Calculated properties

rev-vdW-DF2 run on ZrSn4S8Se2 [P3m1], +1% biaxial strain in the (0001) plane finished: theoretical band gap = 0.63 eV
DFT-LDA run on ordered In0.125Ga0.875Te0.375Se0.625 [P3m1] finished: theoretical band gap = 0.20 eV